First-principles data

SnGe (No. 156), point defect $\mathrm{Sb_{Ge}}$ (next to 4 Ge), 1 out of 12 | DFT (PBEsol) | electronic DOS in a window of about ±0.4 eV centered on the Fermi energy 0.195 states/eV per atom
ZrTa2C3 (P-3m1), neutral H interstitial, 24-atom cell | DFT (PBEsol) | electronic DOS in a window of about ±0.4 eV centered on the Fermi energy 0.293 states/eV per atom
MoGe2 (Pnma), neutral Ge vacancy (10-fold site), 24-atom cell | DFT (PBE) | electronic DOS in a window of about ±0.4 eV centered on the Fermi energy 0.458 states/eV per atom
ThFe2 (Fd-3m), Hf substituting for Th, 25% Hf | DFT (PBEsol) | electronic DOS in a window of about ±0.4 eV centered on the Fermi energy 1.238 states/eV per atom | DOS spin polarization near E$_{F}$ -44.16 % | net spin magnetisation per cell 11.8 μB | largest atomic spin magnetic moment 1.734 μB